With r²SCAN+U, we obtain for CoF$_3$ (cobalt trifluoride) in P4$_2$/mnm an enthalpy of formation of -2.10 eV atom⁻¹. Measurements on CoF3 (R-3c) find a formation enthalpy of -790.36 kJ/mol, or -2.0479 eV/atom (298.15 K, fluorination reaction calorimetry).
With r2SCAN, we obtain for wadeite-type Rb$_2$TiSi$_3$O$_9$ an enthalpy of formation of -2.97 eV atom⁻¹.
Calculations on ordered MgHf$_{0.5}$Zr$_{0.5}$N$_2$ in Imma with r2SCAN yield an enthalpy of formation of -1.63 eV atom⁻¹.
With r²SCAN+U, we obtain for Ca$_2$FeCrO$_6$ in P2$_1$/c an enthalpy of formation of -2.43 eV atom⁻¹.
Calculations on BaPt$_2$Pb in P6$_3$/mmc with r2SCAN yield an enthalpy of formation of -0.57 eV atom⁻¹.
With r²SCAN+rVV10, we obtain for CdZnCl4 in Pmn21 an enthalpy of formation of -1.37 eV atom⁻¹.
With r²SCAN+U, we obtain for MnB$_4$O$_7$ (manganese tetraborate) in R$\bar{3}$ an enthalpy of formation of -2.56 eV atom⁻¹.
Calculations on SrZrO$_3$ (SZO) in Cmcm with r2SCAN yield an enthalpy of formation of -3.58 eV atom⁻¹. Measurements on SrZrO3 (Pnma) find a formation enthalpy of -1767.3 kJ/mol (298 K).
Calculations on BaSrLaI7 in C2/m with r²SCAN+rVV10 yield an enthalpy of formation of -1.84 eV atom⁻¹.
With r2SCAN, we obtain for VCrBe$_4$ in P$\bar{3}$m1 an enthalpy of formation of -0.24 eV atom⁻¹.
Calculations on WSe6ICl6 in P-1 with r²SCAN+rVV10 yield an enthalpy of formation of -0.55 eV atom⁻¹.
Calculations on MgPtGe2 in Cmcm (no spin) with r2SCAN yield an enthalpy of formation of -0.40 eV atom⁻¹.
Calculations on LiCuMnS$_2$ in Fdd2 with HSE06 yield an enthalpy of formation of -0.99 eV atom⁻¹.
Calculations on Cs$_2$NaAcI$_6$ in P2$_1$/c with r²SCAN+rVV10 yield an enthalpy of formation of -1.74 eV atom⁻¹.
Calculations on CoPd$_2$F$_9$ in C2 with r²SCAN+U yield an enthalpy of formation of -1.66 eV atom⁻¹.
Calculations on Y$_4$Zr$_3$O$_{12}$ in R3 with r2SCAN yield an enthalpy of formation of -3.81 eV atom⁻¹.
With r2SCAN, we obtain for ReMnSi in Pnma an enthalpy of formation of -0.20 eV atom⁻¹.
With PBE, we obtain for Cr2Os in Fd-3m an enthalpy of formation of 0.02 eV atom⁻¹.
With r²SCAN+rVV10, we obtain for KFeSe2 in C2/c an enthalpy of formation of -0.91 eV atom⁻¹.
Calculations on ScIr2B in Fd-3m (no spin) with r2SCAN yield an enthalpy of formation of -0.12 eV atom⁻¹.
With r²SCANh, we obtain for Na$_2$GeO$_3$ (sodium germanate) in Cmc2$_1$ an enthalpy of formation of -1.95 eV atom⁻¹.
Calculations on Cs$_2$FeCrS$_4$ in C2/m with r²SCAN+rVV10 yield an enthalpy of formation of -1.14 eV atom⁻¹.
Calculations on CsBaRuO$_4$ in P4/nmm with r2SCAN yield an enthalpy of formation of -1.86 eV atom⁻¹.
Calculations on Nb$_2$V$_4$BeAl in P4/mmm with r2SCAN yield an enthalpy of formation of -0.13 eV atom⁻¹.
With r2SCAN, we obtain for UMoIr$_6$ in P4/mmm an enthalpy of formation of -0.43 eV atom⁻¹.
With r2SCAN, we obtain for HfCr$_6$Be$_6$ in Immm an enthalpy of formation of -0.01 eV atom⁻¹.
With r2SCAN, we obtain for Mg$_2$Cr$_3$MoO$_8$ in R$\bar{3}$m an enthalpy of formation of -2.48 eV atom⁻¹.
With r2SCAN, we obtain for NbNiSn in P6$_3$/mmc (no spin) an enthalpy of formation of -0.16 eV atom⁻¹.
With r2SCAN, we obtain for Po2S3 in Pnma an enthalpy of formation of 0.01 eV atom⁻¹.
With r2SCAN, we obtain for LaNi4B4 in P42/n an enthalpy of formation of -0.40 eV atom⁻¹.
Calculations on ScMgAg in P-62m with r2SCAN yield an enthalpy of formation of -0.18 eV atom⁻¹.
With r²SCAN+rVV10, we obtain for CmBO$_3$ in P2$_1$2$_1$2$_1$ an enthalpy of formation of -3.19 eV atom⁻¹.